Calculated properties

- YMgNi4 (space group F-43m): r2SCAN, with independent particles imaginary part of the film's refractive index at 193 nm 2.08, real part of the film's complex refractive index at 193 nm 0.78
- PbGeS$_{2}$ (space group Pmc2$_{1}$): r2SCAN+rVV10 with the gap of HSE06, with independent particles imaginary part of the film's refractive index at 193 nm 2.52, real part of the film's complex refractive index at 193 nm 1.63
- gamma-Ga: r2SCAN, with independent particles imaginary part of the film's refractive index at 193 nm 2.22, real part of the film's complex refractive index at 193 nm 0.24, film thickness required to reach an optical density of 3 at 193 nm 54 nm
- YSc4S6 (space group Cmcm): r2SCAN, with independent particles imaginary part of the film's refractive index at 193 nm 1.71, real part of the film's complex refractive index at 193 nm 2.22, film thickness required to reach an optical density of 3 at 193 nm 61 nm